DFT results

an N dangling bond (backed by three Ga) near the interface of HfO2 on GaN(0001), 1.2 Å into the GaN from interface 2, the N face, (000-1), of GaN against HfO2, total charge 0, reaction: N• + H2 → N-H + H
functional: RPBE + transition-state theory with a kT/h prefactor
remark: one path at one site in one model; the released atom ends up bonded, not free; the products have a lower arrangement; not checked against measurements
log10(k_rev/s⁻¹) with zero-point energy correction at 125 °C: -11.0
log10(k_rev/s⁻¹) with zero-point energy correction at 400 °C: -1.0

SiO2 on Si0.5Ge0.5(001) pseudomorphic to Si, Si dangling bond (backed by two Si and one Ge, a centre of the Pb family) near the interface, 0.9 Å into the Si0.5Ge0.5 from interface 1, total charge 0, reaction: Si• + H2O → Si-OH + H
functional: r2SCAN+rVV10 + transition-state theory with a kT/h prefactor
remark: one path at one site in one model; the bonds that change differ from those named; the released atom ends up bonded, not free; may include a change elsewhere in the stack; not checked against measurements
log10(k_rev/s⁻¹) with zero-point energy correction at 125 °C: -0.1
log10(k_rev/s⁻¹) with zero-point energy correction at 400 °C: 5.4

SiO2 layer on Si(001), Si dangling bond (backed by three Si, a model of the Pb1 centre) near the interface, 0.6 Å into the Si from interface 2, total charge 0, reaction: Si-H + H2S → Si-SH + H2
functional: HSE06 + transition-state theory with a kT/h prefactor
remark: one path at one site in one model; not checked against measurements
log10(k_rev/s⁻¹) with zero-point energy correction at 125 °C: -10.7
log10(k_rev/s⁻¹) with zero-point energy correction at 400 °C: -0.8

undercoordinated Si atom (two bonds to O, one to Si, one dangling) near the boundary between SiO2 and the (110) surface of Si0.75Ge0.25 strained to a Si substrate, 1.4 Å into the amorphous SiO2 from interface 1, total charge 0, reaction: Si• + H2S → Si-SH + H
functional: LC-ωPBE + transition-state theory with a kT/h prefactor
remark: one path at one site in one model; the bonds that change differ from those named; the released atom ends up bonded, not free; an end point may not be fully relaxed; more than one step, with one saddle converged; not checked against measurements
log10(k_rev/s⁻¹) with zero-point energy correction at 125 °C: -7.8
log10(k_rev/s⁻¹) with zero-point energy correction at 400 °C: 0.9

As dangling bond (back-bonded to two Ga and one In) near the Al2O3/In0.5Ga0.5As(110) interface, 1.0 Å into the In0.5Ga0.5As from interface 1, the upper (110) face of In0.5Ga0.5As against Al2O3, total charge 0, reaction: among the atoms of As• + HF, a step that breaks As-H and forms As-H
functional: LC-ωPBE + transition-state theory with a kT/h prefactor
remark: one path at one site in one model; a more direct path may be much lower; not checked against measurements
log10(k_rev/s⁻¹) with zero-point energy correction at 125 °C: -18.1
log10(k_rev/s⁻¹) with zero-point energy correction at 400 °C: -5.2

ordinary C–C bond in the vicinity of the interface of SiO2 with the polar surfaces of 4H-SiC (model 4), 1.1 Å into the 4H-SiC from interface 1, the Si face, (0001), of 4H-SiC against SiO2, total charge +1, reaction: among the atoms of C-H-C, a step that breaks C-H and forms C-C and O-H
functional: HISS + transition-state theory with a kT/h prefactor
remark: one path at one site in one model; a more direct path may be much lower; the products have a lower arrangement; not checked against measurements
log10(k_rev/s⁻¹) with zero-point energy correction at 125 °C: -0.4
log10(k_rev/s⁻¹) with zero-point energy correction at 400 °C: 5.2

a Ge dangling bond (backed by two Ge and one O) near the interface of Al2O3 on Ge(001), 0.3 Å into the Ge from interface 2, the lower (001) face of Ge against Al2O3, total charge 0, reaction: Ge-H → H in one of that atom's back bonds
functional: RPBE + transition-state theory with a kT/h prefactor
remark: one path at one site in one model; the products have a lower arrangement; not checked against measurements
log10(k_rev/s⁻¹) with zero-point energy correction at 125 °C: 10.4
log10(k_rev/s⁻¹) with zero-point energy correction at 400 °C: 11.6

Si dangling bond back-bonded to two Si and one O near the HfSiO4/Si(001) interface, 0.7 Å into the Si from interface 1, the upper (001) face of Si against HfSiO4, total charge +1, reaction: Si-H + H in a bond of the channel → bare Si + H2
functional: HISS + transition-state theory with a kT/h prefactor
remark: one path at one site in one model; the same calculation in HSE06 missed its lab check
log10(k_rev/s⁻¹) with zero-point energy correction at 125 °C: 3.5
log10(k_rev/s⁻¹) with zero-point energy correction at 400 °C: 7.6

silicon dangling bond back-bonded to three silicon atoms near the interface of Al2O3 with Si(001), 0.5 Å into the Si from interface 2, the lower (001) face of Si against Al2O3, total charge +1, reaction: Si-H → bare Si + H in a nearby bond
functional: HISS + transition-state theory with a kT/h prefactor
remark: one path at one site in one model; the same calculation in HSE06 missed its lab check
log10(k_rev/s⁻¹) with zero-point energy correction at 125 °C: 3.0
log10(k_rev/s⁻¹) with zero-point energy correction at 400 °C: 7.3

interfacial As dangling bond (two Ga and one As back-bond) in Al2O3 on As-terminated GaAs(001), 1.2 Å into the GaAs from interface 1, the upper As-terminated (001) face of GaAs against Al2O3, total charge 0, reaction: As-H → bare As + H in a nearby bond
functional: r2SCAN + transition-state theory with a kT/h prefactor
remark: one path at one site in one model; the products have a lower arrangement; not checked against measurements
log10(k_rev/s⁻¹) with zero-point energy correction at 125 °C: 5.7
log10(k_rev/s⁻¹) with zero-point energy correction at 400 °C: 8.8

V_O near the a-Al2O3/1L-WSe2 interface, 3.2 Å into the amorphous Al2O3 from interface 1, total charge +1, reaction: H in the O vacancy → the vacancy + H on a nearby anion
functional: HSE06+D3(BJ) + transition-state theory with a kT/h prefactor
remark: one path at one site in one model; an end point may not be fully relaxed; may include a change elsewhere in the stack; a higher saddle may be missing; the path dips below its end; not checked against measurements
log10(k_rev/s⁻¹) with zero-point energy correction at 125 °C: 6.0
log10(k_rev/s⁻¹) with zero-point energy correction at 400 °C: 9.1

Si• with Ge, O and Si back bonds near the interface of HfO2/SiO2 on Si0.5Ge0.5(001) coherently strained to Si, 0.7 Å into the Si0.5Ge0.5 from interface 1, the upper (001) face of Si0.5Ge0.5 against SiO2, total charge +1, reaction: Si-H → bare Si + H in a nearby bond
functional: HSE06 + transition-state theory with a kT/h prefactor
remark: one path at one site in one model; this method missed its lab check
log10(k_rev/s⁻¹) with zero-point energy correction at 125 °C: 3.4
log10(k_rev/s⁻¹) with zero-point energy correction at 400 °C: 7.5

near-interface trivalent silicon (two N back bonds, one O back bond), Si2N2O on Si(001), 3.4 Å into the amorphous Si2N2O from interface 2, total charge 0, reaction: Si• + HF → Si-F + H
functional: HSE06 + transition-state theory with a kT/h prefactor
remark: one path at one site in one model; the released atom ends up bonded, not free; an end point may not be fully relaxed; more than one step, with one saddle converged; not checked against measurements
log10(k_rev/s⁻¹) with zero-point energy correction at 125 °C: -14.8
log10(k_rev/s⁻¹) with zero-point energy correction at 400 °C: -3.3

O dangling bond (backed by three Hf) near the interface of amorphous HfO2 on monolayer WS2, 1.8 Å into the amorphous HfO2 from interface 1, total charge 0, reaction: O-H + H′2 → O-H′ + HH′
functional: HISS + transition-state theory with a kT/h prefactor
remark: one path at one site in one model; an end point may not be fully relaxed; more than one step, with one saddle converged; not checked against measurements
log10(k_rev/s⁻¹) with zero-point energy correction at 125 °C: -0.9
log10(k_rev/s⁻¹) with zero-point energy correction at 400 °C: 5.0

near-interface O vacancy in Al2O3/GaN(0001), 2.7 Å into the amorphous Al2O3 from interface 1, the Ga face, (0001), of GaN against Al2O3, total charge +2, reaction: H in the O vacancy + H on a nearby anion → the vacancy + H2
functional: r2SCAN + transition-state theory with a kT/h prefactor
remark: one path at one site in one model; not checked against measurements
log10(k_rev/s⁻¹) with zero-point energy correction at 125 °C: 6.0
log10(k_rev/s⁻¹) with zero-point energy correction at 400 °C: 9.0

regular O atom near the interface of amorphous SiO2 on rutile SnO2(101), 0.3 Å into the rutile SnO2 from interface 1, total charge +1, reaction: O-H → H on another O, sought towards the channel's middle
functional: r2SCAN + transition-state theory with a kT/h prefactor
remark: one path at one site in one model; not checked against measurements
log10(k_rev/s⁻¹) with zero-point energy correction at 125 °C: -0.2
log10(k_rev/s⁻¹) with zero-point energy correction at 400 °C: 5.4